Simulation summary

A Ga atom (bonded to 4 O; 3.05 Å from the defect) at interstitial H (charge -1; as H on metal; nearest metals In at 1.8 Å, In at 2.0 Å, Ga at 3.0 Å, Ga at 3.0 Å and In at 3.1 Å) in non-crystalline InGaZnO4 was studied in LAK on r2SCAN geometries (remark: such values missed their lab check; a learned potential made the glass; usually not the lowest form at this charge; includes a lasting rearrangement of the glass), where its ⁷¹Ga C_Q equals 20.0 MHz.